First-principles data

compound & symmetry & case & theory & remark & result \\
\hline
PbTe3 & P4/mmm & - & SCAN & doubtful: the k-mesh, or the interpolation on it, may be too coarse & density of states within about 0.2 eV of the Fermi energy 0.391 states/eV per atom; average band velocity magnitude at E$_{F}$ 11.65 10⁵ m/s \\
tetragonal CoHfRh$_{2}$ & P4/mmm, no. 123 & - & PBEsol & - & density of states within about 0.2 eV of the Fermi energy 1.151 states/eV per atom; average band velocity magnitude at E$_{F}$ 3.225 10⁵ m/s; spin polarization near the Fermi level -22.17 %; G$_{VRH}$ 112.5 GPa; Young's modulus (Voigt–Reuss–Hill average) 289.7 GPa; c$_{11}$ 311.5 GPa \\
hexagonal C$_{5}$Ta$_{2}$W$_{3}$ & P$\bar{6}$m2, no. 187 & - & vdW-DF2 & - & density of states within about 0.2 eV of the Fermi energy 0.464 states/eV per atom \\
orthorhombic ordered Hf$_{0.75}$Zr$_{0.25}$ & Cmmm, no. 65 & - & mTASK & - & density of states within about 0.2 eV of the Fermi energy 1.206 states/eV per atom; average band velocity magnitude at E$_{F}$ 4.605 10⁵ m/s \\
trigonal GaGe$_{5}$ & P$\bar{3}$m1, no. 164 & - & PBEsol & - & density of states within about 0.2 eV of the Fermi energy 0.460 states/eV per atom; direction-averaged Drude plasma frequency 11.53 eV; bare in-plane plasma frequency ω$_{p}$,ab 11.82 eV; c-axis Drude plasma frequency 10.91 eV; bulk resistivity × MFP, directional mean 5.482 10⁻¹⁶ Ω m²; ρλ figure of merit for basal-plane transport 5.134 10⁻¹⁶ Ω m² \\
hexagonal GeNiZr & P$\bar{6}$2m, no. 189 & - & HISS+SOC & - & density of states within about 0.2 eV of the Fermi energy 0.249 states/eV per atom \\
trigonal C$_{2}$Mo$_{3}$P$_{2}$Ti & P3m1, no. 156 & - & optPBE-vdW & - & density of states within about 0.2 eV of the Fermi energy 0.534 states/eV per atom \\
hexagonal Al$_{2}$In$_{3}$Zr$_{3}$ & P$\bar{6}$2m, no. 189 & - & PBEsol & - & density of states within about 0.2 eV of the Fermi energy 0.639 states/eV per atom; G$_{VRH}$ 55.46 GPa; Young's modulus (Voigt–Reuss–Hill average) 139.9 GPa; c$_{11}$ 150.6 GPa; c$_{12}$ 61.57 GPa; c$_{13}$ 78.92 GPa \\
Zr4CdGa & I422 & -1% uniaxial strain along [110] & PBEsol & - & density of states within about 0.2 eV of the Fermi energy 1.058 states/eV per atom; elastic strain energy 0.827 meV atom⁻¹; uniaxial stress (tension positive) -0.866 GPa \\
HgLaScCd & F-43m & - & rSCAN & - & density of states within about 0.2 eV of the Fermi energy 1.221 states/eV per atom; average band velocity magnitude at E$_{F}$ 2.524 10⁵ m/s \\
orthorhombic Ge$_{2}$MoSi$_{2}$Ta & Amm2, no. 38 & - & LDA & - & density of states within about 0.2 eV of the Fermi energy 0.282 states/eV per atom \\
monoclinic In$_{2}$Pb & C2/m, no. 12 & - & r2SCAN & - & density of states within about 0.2 eV of the Fermi energy 0.426 states/eV per atom \\
α-Sn & Fd$\bar{3}$m, no. 227 & under uniaxial strain of +1.6% in the [001] direction, other dimensions fixed & r2SCAN & - & density of states within about 0.2 eV of the Fermi energy 0.036 states/eV per atom; elastic strain energy 1.844 meV atom⁻¹; uniaxial stress (tension positive) 1.035 GPa \\
orthorhombic Au$_{3}$Mg$_{5}$ & Cmmm, no. 65 & - & HISS & - & density of states within about 0.2 eV of the Fermi energy 0.264 states/eV per atom \\
GeSn6C & P3m1 & - & r2SCAN & - & density of states within about 0.2 eV of the Fermi energy 0.303 states/eV per atom \\
cubic AuSc$_{2}$Zn & Fm$\bar{3}$m, no. 225 & - & r2SCAN-L & - & density of states within about 0.2 eV of the Fermi energy 0.675 states/eV per atom; average band velocity magnitude at E$_{F}$ 4.261 10⁵ m/s \\
YNiSb & P63/mmc & on the lattice of YNiAs & WC & - & density of states within about 0.2 eV of the Fermi energy 0.489 states/eV per atom; highest spin moment of any atom 0.000 Bohr magnetons \\
orthorhombic SiTa & Cmcm, no. 63 & - & LAK & - & density of states within about 0.2 eV of the Fermi energy 0.450 states/eV per atom \\
trigonal Co$_{2}$InPdSb & P3m1, no. 156 & - & r2SCAN & - & density of states within about 0.2 eV of the Fermi energy 0.673 states/eV per atom; G$_{VRH}$ 56.13 GPa; Young's modulus (Voigt–Reuss–Hill average) 148.6 GPa; c$_{11}$ 227.7 GPa; c$_{12}$ 134.0 GPa; c$_{13}$ 76.63 GPa \\
tetragonal ordered Hf$_{0.5}$Zr$_{0.5}$WGe & I4mm, no. 107 & at the lattice parameters of HfZrV$_{2}$Ge$_{2}$ & BLYP & - & density of states within about 0.2 eV of the Fermi energy 0.428 states/eV per atom \\
hexagonal C$_{2}$SSbZr$_{4}$ & P$\bar{6}$m2, no. 187 & - & r2SCAN-L & - & density of states within about 0.2 eV of the Fermi energy 0.395 states/eV per atom \\
cubic HfV$_{4}$W & F$\bar{4}$3m, no. 216 & - & PBEsol & - & density of states within about 0.2 eV of the Fermi energy 1.519 states/eV per atom; G$_{VRH}$ 34.05 GPa; Young's modulus (Voigt–Reuss–Hill average) 96.74 GPa; c$_{11}$ 249.4 GPa; c$_{12}$ 179.8 GPa; c$_{44}$ 33.56 GPa \\
orthorhombic AuCuRhY & Pmmm, no. 47 & - & PBEsol & - & density of states within about 0.2 eV of the Fermi energy 0.122 states/eV per atom; G$_{VRH}$ 57.01 GPa; Young's modulus (Voigt–Reuss–Hill average) 150.9 GPa; direction-averaged Drude plasma frequency 3.372 eV; bulk resistivity × MFP, directional mean 35.61 10⁻¹⁶ Ω m²; Poisson's ratio ν$_{H}$ in the Hill approximation 0.324 \\
Co2Sn2Si & P-3m1 & - & MS2 & - & density of states within about 0.2 eV of the Fermi energy 0.590 states/eV per atom \\